Computed values

| crystal | space group | system | theory | remark | result |
|---|---|---|---|---|---|
| indium iridium oxide (In2IrO6) | P42/mnm | - | DFT (r2SCAN) | - | calculated band gap 0.12 eV |
| yttrium rhodium silicide (YRh3Si2) | Imma | (101) facet | DFT (r2SCAN) | - | E_vac − EF 4.52 eV |
| lanthanum indium telluride (La3InTe6) | P21/m | - | r2SCAN+rVV10 | - | V/N 34.0 Å³ per atom |
| NaSbTe2 | R-3m | - | r2SCAN+rVV10, Reuss's bound at 300 K | - | bulk modulus in the Reuss approximation at room temperature using r²SCAN with van der Waals corrections 29.8 GPa |
| Hg2TeS | R3m | - | r2SCAN+rVV10 | - | net spin moment 0.00 Bohr magnetons per atom |
| Sr3BiO | Pm-3m | - | r2SCAN+rVV10 | - | shear modulus μ 24 GPa; E-modulus 62 GPa |
| Al2SeS2 | I41md | - | r2SCAN+rVV10 | - | piezoelectric d coefficient for hydrostatic loading 1.7 pC/N; lowest eigenvalue of the piezoelectric strain tensor d_3jk (field along polar axis 3) -2.2 pC/N; largest shear component of the piezoelectric tensor dij 5.1 pC/N; highest piezoelectric coupling k² for thickness-shear vibration 1.2 % |
| intermetallic Co2Pt | Pnma | - | DFT (r2SCAN) | - | shear modulus μ 96 GPa; E-modulus 251 GPa |
| ordered Zr0.8Ti0.2N | I4/m | - | r2SCAN, for the best-conducting or the mean polarisation | - | lowest plasmon energy for the most conductive or the average polarisation 3.17 eV |
| Bi3AsSe3 | P21/m | - | hybrid DFT (HSE06) | - | net spin moment 0.00 Bohr magnetons per atom |
| AuSi | Cmcm | (011) surface | DFT (r2SCAN) | - | specific surface energy 0.86 J m⁻² |
| Ta5GeB2 | I4/mcm | wavelength: 633, thickness: 10 | r2SCAN, for the best-conducting or the mean polarisation | above a zero of ε1 at 0.64 eV that is too damped to count | lowest plasmon energy for the most conductive or the average polarisation 22.44 eV |